First-principles data

At the harmonic transition-state theory on optB88-vdW//rev-vdW-DF2 level, the decomposition of surface-bound CH3CH2OH to surface-bound CH2CH2OH and H on Mo(110) with 10.7 coadsorbed F atoms per nm² (1.12 nm² of surface per periodic cell) (remark: the same calculation in rev-vdW-DF2 missed its lab check on clean surfaces' barriers; the layer has a lower arrangement that the search missed; the layer rearranges into a higher form than its reference, and a lower one may exist; any barrier to entering the layer is left out) shows a log10 of the reaction probability per collision from the gas (300 °C, if the layer doesn't block it) of -1.9. According to harmonic transition-state theory on r2SCAN+rVV10//rev-vdW-DF2, the reaction O2* → 2 O* on Ru(10-15) precovered with 5.9 C2H5 per nm² (1.35 nm² cell) (remark: the same calculation in rev-vdW-DF2 missed its lab check on clean surfaces' barriers; the layer has a lower arrangement that the search missed; the layer rearranges into a higher form than its reference, and a lower one may exist; the search may have missed a lower arrangement of the layer; any barrier to entering the layer is left out) has a log10 of the reaction probability per collision from the gas (300 °C, if the layer doesn't block it) of 0.0. According to harmonic transition-state theory on rev-vdW-DF2, the reaction Rh(cod)(Cp)* → Rh(cyclo[CH2CH2CHCHCH2CHCHCH])(Cp)* + H* on Rh(111) precovered with 10.2 H per nm² (1.57 nm² cell, cod: 1,5-cyclooctadiene) (remark: this method missed its lab check on clean surfaces' barriers; any barrier to entering the layer is left out; may be too fast, as any rise to the separated fragments isn't counted) has a log10 of the reaction probability per collision from the gas (300 °C, if the layer doesn't block it) of 0.0.